As5 P1, sheet, under an in-plane biaxial strain of +3% / DFT (PBEsol) / mean nearest-neighbour (NN) spacing 2.421 Å / vertical distance between the top and bottom atoms 2.565 Å / shortest As–neighbor distance in the first coordination shell 2.337 Å / longest As–X distance (X = first-shell neighbor) 2.526 Å
hexagonal B2 Dy1 Fe3 in P6/mmm, strained +4.5% in shear between [11-20] and [0001] / DFT (PBEsol) / mean nearest-neighbour (NN) spacing 2.157 Å / shortest B–neighbor distance in the first coordination shell 2.012 Å / longest B–X distance (X = first-shell neighbor) 2.092 Å
Al5SeS4 in Immm, on the lattice of Sc5SeS4 / r2SCAN meta-GGA / mean nearest-neighbour (NN) spacing 2.561 Å / ⟨dNN⟩ (Al site, 6-fold coordination) 2.631 Å
FeIr6Al in P4/mmm, spins 120° spiral / DFT (PBEsol) / mean nearest-neighbour (NN) spacing 2.663 Å
orthorhombic Bi1 Eu2 Sb2 in Immm, uniaxial [010] strain of +2%, laterally clamped / DFT (PBEsol) / mean nearest-neighbour (NN) spacing 3.220 Å / shortest Bi–neighbor distance in the first coordination shell 3.216 Å / longest Bi–X distance (X = first-shell neighbor) 3.295 Å
monoclinic Br4 Cs2 F2 Pb1 in C2/m, same cell size and shape as Cs2SnF2Br4 / HSE06 hybrid DFT / mean nearest-neighbour (NN) spacing 2.553 Å / ⟨dNN⟩ (Pb site, 2-fold coordination) 2.113 Å
monoclinic Al2 Co1 Ge2 in C2/m, same cell size and shape as CoAl2Si2 / r2SCAN meta-GGA / mean nearest-neighbour (NN) spacing 2.339 Å / mean radius of the first coordination shell around the germanium site 2.635 Å
tetragonal Br2 Cs1 Na1 in P4/nmm, (001) plane strained biaxially by +1.5%, remaining dimensions unchanged / HSE06 hybrid DFT / mean nearest-neighbour (NN) spacing 3.025 Å / shortest Na–neighbor distance in the first coordination shell 2.803 Å / longest Na–X distance (X = first-shell neighbor) 2.913 Å
monoclinic Cu1 Pb1 Sb1 Te3 in P21/m, same cell size and shape as BaCuSbTe3 / HSE06 hybrid DFT / mean nearest-neighbour (NN) spacing 2.849 Å / ⟨dNN⟩ (Pb site, 10-fold coordination) 3.502 Å
orthorhombic O3 Sr1 Ti1 in Amm2, same cell size and shape as BaTiO3 / DFT (PBEsol) / mean nearest-neighbour (NN) spacing 2.034 Å / ⟨dNN⟩ (Sr site, 12-fold coordination) 2.834 Å
Pt4CoNi in P4/nmm, +1.5% shear strain between [110] and [001] / DFT (PBEsol) / mean nearest-neighbour (NN) spacing 2.580 Å / shortest Pt–neighbor distance in the first coordination shell 2.573 Å / longest Pt–X distance (X = first-shell neighbor) 2.864 Å
hexagonal Pb1 S1 Se1 Zn1 in P63mc, same cell size and shape as HgZnSSe / HSE06 hybrid DFT / mean nearest-neighbour (NN) spacing 2.394 Å / ⟨dNN⟩ (Pb site, 4-fold coordination) 2.706 Å
CaCuZn2Se4 in I-42m, +2.4% uniaxial strain along [110], other dimensions held / r2SCAN meta-GGA / mean nearest-neighbour (NN) spacing 2.494 Å / shortest Cu–neighbor distance in the first coordination shell 2.427 Å / longest Cu–X distance (X = first-shell neighbor) 2.438 Å
orthorhombic Ni3 O4 Sr1 in Cmmm, same cell size and shape as SrCu3O4 / r2SCAN meta-GGA / mean nearest-neighbour (NN) spacing 1.981 Å / ⟨dNN⟩ (Ni site, 4-fold coordination) 1.906 Å
RuPd3GeSi3 in R3, on the lattice of RuCo3GeSi3 / DFT (PBEsol) / mean nearest-neighbour (NN) spacing 2.402 Å / ⟨dNN⟩ (Pd site, 13-fold coordination) 2.592 Å
trigonal O6 Sr1 Te1 W1 in P3 / r2SCAN meta-GGA (remark: doubtful: two programs disagree under PBEsol) / mean nearest-neighbour (NN) spacing 1.928 Å
monoclinic Cd2 Hg4 S3 Se3 in Cm, (100) plane strained biaxially by -2.4%, remaining dimensions unchanged / r2SCAN meta-GGA / mean nearest-neighbour (NN) spacing 2.555 Å / shortest Cd–neighbor distance in the first coordination shell 2.514 Å / longest Cd–X distance (X = first-shell neighbor) 2.612 Å
trigonal Bi4 In1 Se7 in P-3m1, (0001) plane strained biaxially by +2%, remaining dimensions unchanged / r2SCAN+D3(BJ) / mean nearest-neighbour (NN) spacing 2.894 Å / shortest Bi–neighbor distance in the first coordination shell 2.853 Å / longest Bi–X distance (X = first-shell neighbor) 3.149 Å
monoclinic Hf1 S8 Sn2 Zr1 in P2/m, strained +6.75% in shear between [100] and [010] / HSE06+D3 / mean nearest-neighbour (NN) spacing 2.503 Å / shortest S–neighbor distance in the first coordination shell 2.489 Å / longest S–X distance (X = first-shell neighbor) 2.606 Å
CaCdNb4O12 in C2/m, -1.5% uniaxial strain along [010], other dimensions held / HSE06 hybrid DFT / mean nearest-neighbour (NN) spacing 2.005 Å / shortest Nb–neighbor distance in the first coordination shell 1.953 Å / longest Nb–X distance (X = first-shell neighbor) 1.981 Å
K2PbMo2O8 in R-3m, on the lattice of Tl2PbMo2O8 / r2SCAN meta-GGA / mean nearest-neighbour (NN) spacing 1.973 Å / ⟨dNN⟩ (K site, 4-fold coordination) 2.810 Å
cubic Ca1 La2 O4 in Fd-3m, same cell size and shape as CaLu2O4 / r2SCAN meta-GGA / mean nearest-neighbour (NN) spacing 2.188 Å / ⟨dNN⟩ (La site, 6-fold coordination) 2.312 Å
tetragonal Mn1 Te1 in P4/nmm, same cell size and shape as CoTe / rVV10 / mean nearest-neighbour (NN) spacing 2.575 Å / ⟨dNN⟩ (Mn site, 8-fold coordination) 2.624 Å
hexagonal La5 Pb3 Zn1 in P63/mcm, (0001) plane strained biaxially by +1.6%, remaining dimensions unchanged / r2SCAN meta-GGA / mean nearest-neighbour (NN) spacing 3.302 Å / shortest Pb–neighbor distance in the first coordination shell 3.348 Å / longest Pb–X distance (X = first-shell neighbor) 3.664 Å